Formula	Symmetry	System	Method	Remark	Work function Φ [eV]	measured
cubic NiSi2(111) surface	Fm-3m, #225	9.4 Å thick film	LDA	-	4.72	NiSi2 (Fm-3m): work function 5.03 eV
monoclinic Ge2NiRu(001) surface	P21/m, #11	12.6 Å thick film	r²SCAN	-	4.61	-
monoclinic C5W6(110) surface	C2/m, #12	8.7 Å thick film	r2SCAN+rVV10	-	4.43	-
C40 Si2V(0001) surface	P6222, #180	6.3 Å thick film	r²SCAN	doubtful	4.07	Si2V (P6222): work function 3.2 eV (298 K)
HfTe2	-	sheet	PBE	-	4.72	-
HfS2	-	neutral S vacancy in a sheet, 36-atom simulation cell	PBEsol	-	4.99	-
NbP	I41md	(110) surface, 3.5 Å film	PBE	-	4.07	-
tetragonal AuPb4Rh(100) surface	I422, #97	13.9 Å thick film	LDA	-	3.87	-
alpha-Ti(11-20) surface	P63/mmc, #194	8.7 Å thick film	LDA	-	2.75	Ti (P63/mmc): work function 4.3 eV
HfPtSe3Te	-	P-for-Te substitution (next to 1 Hf and 2 Pt) in a sheet, doped with 16.7% phosphorus	PBEsol	doubtful	5.03	-
CTa	-	film with its surfaces parallel to the (110) planes, about 9 Å thick, with vanadium in place of the outermost tantalum	r²SCAN	-	4.43	-
IrRhAl2	P4/mmm	(110) surface, 4.2 Å film	r²SCAN	-	4.95	-